Computed values

clean (0001) surface of ruthenium, surface Ru atom (bonded to H and 9 Ru; level with the adsorbate-free surface's top heavy atom) beside the adsorbed product of the step SiMe3* → SiMe2* + Me* (earlier: SiMe3(NMe2) dissociates at its bond to NMe2), surface concentration Γ = 0.99 nm⁻² by r2SCAN on r2SCAN+rVV10 geometries (remark: the product may have lower forms) → net Bader charge of the ruthenium atom in the ground state -0.01 e, atoms-in-molecules (AIM) charge on Ru with the core vacancy present and its charge counted -0.28 e
clean (110)-oriented RuAl surface, surface Ru atom (bonded to 6 Al and 4 Ru, and to N of the adsorbate; 0.2 Å above the adsorbate-free surface's top heavy atom) beside intact adsorbed HNEtMe, surface concentration Γ = 1.00 nm⁻² by r2SCAN on r2SCAN+rVV10 geometries → net Bader charge of the ruthenium atom in the ground state -1.49 e, atoms-in-molecules (AIM) charge on Ru with the core vacancy present and its charge counted -1.36 e